r2SCAN run on monoclinic Ho(OH)S (#11) finished: formation energy from the elements = -2.3 eV/atom
r2SCAN+U run on monoclinic Ce(OH)2F (#11) finished: Vzz(F) = -2.04 ×10²¹ V/m², fluorine electric field gradient (EFG) asymmetry parameter = 0.45
r2SCAN run on orthorhombic Eu2B5O9Cl (#34) finished: me* (DOS) = 0.39 m₀, NC (300 K) = 6.1e+18 per cm³, energy distance to the next-lowest conduction band with the same spin orientation = 0.48 eV, ΔE from CBM to opposite-spin CBM = 0.30 eV, effective hole mass for density of states calculations = 35 m₀, effective density of states in the valence band at room temperature = 5.3e+21 per cm³
r2SCAN run on Au2TiGa (Fm-3m) finished: shortest Au–Ga distance = 2.78 angstrom, shortest Au–Ti distance = 2.78 angstrom